Simulation summary

gaseous MoCp2F2 (name: bis(cyclopentadienyl)difluoromolybdenum) was studied in G0W0@ωB97X-D3(BJ)//ωB97X-D3(BJ) (remark: not checked against measurements), where its ionisation energy of occupied level 1, counted from the highest, degenerate levels grouped equals 6.7 eV, its ionisation energy of occupied level 2, counted from the highest, degenerate levels grouped equals 9.1 eV, its ionisation energy of occupied level 3, counted from the highest, degenerate levels grouped equals 9.5 eV, its ionisation energy of occupied level 4, counted from the highest, degenerate levels grouped equals 9.8 eV, its ionisation energy of occupied level 5, counted from the highest, degenerate levels grouped equals 10.4 eV and its ionisation energy of occupied level 6, counted from the highest, degenerate levels grouped equals 11.1 eV.